First-principles data

| crystal | space group | functional | average volume per atom [Å3/atom] |
|---|---|---|---|
| Cs2HfCl6 | Fm-3m | PBEsol | 30.6 |